Relaxed structures from a DFT study of SiF2I2 adsorbed on Mo/Si-terminated tetragonal MoSi2(110)

They can include metastable forms and reference structures, such as a clean host or a free molecule. Learned potentials proposed many of the starting structures, and made any amorphous part.

A slab (F2I2Mo28Si57), relaxed in rev-vdW-DF2 with the first 42 atoms held:
89
Lattice="12.0174 0 0 -6.0044 10.4182 0 0 0 25" pbc="T T F"
Si 10.746 0.245 6
Mo 8.155 0.744 6
Si 5.564 1.243 6
Si 3.021 1.733 6
Mo 0.43 2.232 6
Si 9.857 2.732 6
Si 7.314 3.222 6
Mo 4.723 3.721 6
Si 2.132 4.22 6
Si -0.411 4.71 6
Mo -3.002 5.209 6
Si 6.424 5.708 6
Si 3.881 6.198 6
Mo 1.29 6.697 6
Si -1.301 7.197 6
Si -3.844 7.686 6
Mo 5.583 8.186 6
Si 2.992 8.685 6
Si 0.449 9.175 6
Mo -2.142 9.674 6
Si -4.733 10.173 6
Mo 0 0 8.274
Si 9.426 0.499 8.274
Si 6.884 0.989 8.274
Mo 4.293 1.488 8.274
Si 1.702 1.988 8.274
Si -0.841 2.477 8.274
Mo 8.585 2.977 8.274
Si 5.994 3.476 8.274
Si 3.451 3.966 8.274
Mo 0.86 4.465 8.274
Si -1.731 4.964 8.274
Si 7.744 5.454 8.274
Mo 5.153 5.953 8.274
Si 2.562 6.452 8.274
Si 0.019 6.942 8.274
Mo -2.572 7.441 8.274
Si 6.854 7.941 8.274
Si 4.312 8.431 8.274
Mo 1.721 8.93 8.274
Si -0.871 9.429 8.274
Si -3.413 9.919 8.274
Mo 8.158 0.737 10.522
Mo 0.433 2.237 10.519
Mo 4.73 3.721 10.508
Mo -3.001 5.221 10.526
Mo 5.581 8.184 10.513
Mo -2.145 9.666 10.514
Si 10.743 0.245 10.566
Si 5.57 1.242 10.561
Si 3.022 1.735 10.562
Si 9.86 2.731 10.56
Si 7.317 3.223 10.563
Si 2.137 4.214 10.573
Si -0.413 4.714 10.579
Si 6.428 5.708 10.569
Si 3.886 6.197 10.557
Mo 1.288 6.697 10.551
Si -1.301 7.198 10.593
Si -3.854 7.689 10.568
Si 2.993 8.688 10.584
Si 0.461 9.17 10.58
Si -4.732 10.171 10.558
Mo 0.006 -0.001 12.708
Mo 4.298 1.481 12.711
Mo 8.592 2.983 12.71
Mo 5.149 5.947 12.718
Si 9.409 0.516 12.824
Si 6.909 1.01 12.82
Si 1.682 1.958 12.814
Si -0.821 2.45 12.822
Si 5.978 3.479 12.82
Si 3.495 3.949 12.805
Mo 0.873 4.429 12.765
Si -1.755 4.953 12.814
Si 7.763 5.44 12.828
Si 2.572 6.438 12.777
Mo -2.594 7.449 12.772
Si 6.818 7.934 12.825
Si 4.351 8.431 12.835
Mo 1.724 8.955 12.78
Si -0.899 9.446 12.768
Si -3.398 9.952 12.802
Si 0.008 6.925 12.985
F 1.412 8.644 15.122
Si 0.357 7.324 15.409
I 1.081 4.659 15.585
I -2.385 7.671 15.606
F 0.492 7.463 17.018

A slab (F2I2Mo28Si57), relaxed in rev-vdW-DF2 with the first 42 atoms held:
89
Lattice="12.0174 0 0 -6.0044 10.4182 0 0 0 25" pbc="T T F"
Si 10.746 0.245 6
Mo 8.155 0.744 6
Si 5.564 1.243 6
Si 3.021 1.733 6
Mo 0.43 2.232 6
Si 9.857 2.732 6
Si 7.314 3.222 6
Mo 4.723 3.721 6
Si 2.132 4.22 6
Si -0.411 4.71 6
Mo -3.002 5.209 6
Si 6.424 5.708 6
Si 3.881 6.198 6
Mo 1.29 6.697 6
Si -1.301 7.197 6
Si -3.844 7.686 6
Mo 5.583 8.186 6
Si 2.992 8.685 6
Si 0.449 9.175 6
Mo -2.142 9.674 6
Si -4.733 10.173 6
Mo 0 0 8.274
Si 9.426 0.499 8.274
Si 6.884 0.989 8.274
Mo 4.293 1.488 8.274
Si 1.702 1.988 8.274
Si -0.841 2.477 8.274
Mo 8.585 2.977 8.274
Si 5.994 3.476 8.274
Si 3.451 3.966 8.274
Mo 0.86 4.465 8.274
Si -1.731 4.964 8.274
Si 7.744 5.454 8.274
Mo 5.153 5.953 8.274
Si 2.562 6.452 8.274
Si 0.019 6.942 8.274
Mo -2.572 7.441 8.274
Si 6.854 7.941 8.274
Si 4.312 8.431 8.274
Mo 1.721 8.93 8.274
Si -0.871 9.429 8.274
Si -3.413 9.919 8.274
Mo 8.153 0.728 10.517
Mo 0.434 2.228 10.5
Mo 4.727 3.725 10.517
Si 6.418 5.718 10.541
Mo 1.298 6.7 10.524
Mo 5.579 8.191 10.508
Mo -2.156 9.654 10.543
Si 10.74 0.251 10.564
Si 5.562 1.247 10.555
Si 3.02 1.736 10.562
Si 9.861 2.724 10.559
Si 7.316 3.22 10.567
Si 2.139 4.212 10.559
Si -0.412 4.703 10.576
Mo -2.991 5.228 10.554
Si 3.873 6.2 10.565
Si -1.309 7.19 10.613
Si -3.841 7.689 10.573
Si 3.001 8.683 10.569
Si 0.448 9.168 10.556
Si -4.731 10.176 10.577
Mo 12.001 0.003 12.712
Mo 4.29 1.497 12.707
Mo 8.596 2.961 12.708
Mo 0.877 4.44 12.707
Mo 5.172 5.981 12.694
Mo 1.676 8.929 12.749
Si 9.39 0.477 12.839
Si 6.91 1.029 12.787
Si 1.68 1.966 12.809
Si -0.817 2.471 12.804
Si 5.958 3.46 12.844
Si 3.489 3.995 12.832
Si 7.683 5.352 12.811
Si 2.548 6.426 12.839
Si 0.065 6.875 12.797
Si 6.812 7.979 12.771
Si 4.317 8.45 12.83
Si -0.882 9.489 12.769
Si -1.713 4.895 12.887
Si -3.405 9.954 12.892
Mo -2.518 7.466 12.95
I 7.878 6.321 15.336
Si -1.4 7.845 15.253
I 1.031 8.982 15.526
F -0.968 6.551 16.132
F -2.141 8.803 16.326

A slab (F2I2Mo28Si57), relaxed in rev-vdW-DF2 with the first 42 atoms held:
89
Lattice="12.0174 0 0 -6.0044 10.4182 0 0 0 25" pbc="T T F"
Si 10.746 0.245 6
Mo 8.155 0.744 6
Si 5.564 1.243 6
Si 3.021 1.733 6
Mo 0.43 2.232 6
Si 9.857 2.732 6
Si 7.314 3.222 6
Mo 4.723 3.721 6
Si 2.132 4.22 6
Si -0.411 4.71 6
Mo -3.002 5.209 6
Si 6.424 5.708 6
Si 3.881 6.198 6
Mo 1.29 6.697 6
Si -1.301 7.197 6
Si -3.844 7.686 6
Mo 5.583 8.186 6
Si 2.992 8.685 6
Si 0.449 9.175 6
Mo -2.142 9.674 6
Si -4.733 10.173 6
Mo 0 0 8.274
Si 9.426 0.499 8.274
Si 6.884 0.989 8.274
Mo 4.293 1.488 8.274
Si 1.702 1.988 8.274
Si -0.841 2.477 8.274
Mo 8.585 2.977 8.274
Si 5.994 3.476 8.274
Si 3.451 3.966 8.274
Mo 0.86 4.465 8.274
Si -1.731 4.964 8.274
Si 7.744 5.454 8.274
Mo 5.153 5.953 8.274
Si 2.562 6.452 8.274
Si 0.019 6.942 8.274
Mo -2.572 7.441 8.274
Si 6.854 7.941 8.274
Si 4.312 8.431 8.274
Mo 1.721 8.93 8.274
Si -0.871 9.429 8.274
Si -3.413 9.919 8.274
Mo 8.158 0.745 10.513
Mo 0.426 2.236 10.517
Mo 4.732 3.719 10.542
Mo -3 5.207 10.51
Mo 1.289 6.697 10.515
Mo 5.586 8.184 10.511
Mo -2.136 9.673 10.513
Si -4.732 10.178 10.548
Si 10.743 0.247 10.561
Si 5.57 1.241 10.567
Si 3.026 1.745 10.594
Si 9.854 2.734 10.572
Si 7.311 3.222 10.569
Si 2.137 4.218 10.603
Si -0.41 4.711 10.569
Si 6.43 5.707 10.567
Si 3.883 6.185 10.591
Si -1.298 7.193 10.559
Si -3.847 7.685 10.561
Si 2.99 8.682 10.553
Si 0.448 9.175 10.568
Mo 0.004 0.003 12.703
Mo 8.572 2.981 12.73
Mo 0.841 4.468 12.738
Mo -2.571 7.438 12.707
Mo 1.726 8.927 12.714
Si 9.4 0.507 12.821
Si 6.899 0.977 12.807
Mo 4.276 1.439 12.764
Si 1.677 2.008 12.816
Si -0.831 2.478 12.82
Si 5.94 3.488 12.827
Si -1.753 4.96 12.82
Si 7.766 5.46 12.804
Mo 5.152 6.007 12.764
Si 2.531 6.439 12.813
Si 0.035 6.948 12.817
Si 6.841 7.974 12.812
Si 4.323 8.482 12.778
Si -0.89 9.396 12.811
Si -3.417 9.876 12.781
Si 3.459 3.966 13.226
I 3.629 1.125 15.53
I 4.657 6.546 15.531
Si 3.859 3.888 15.613
F 5.345 3.608 16.195
F 2.856 4.078 16.859
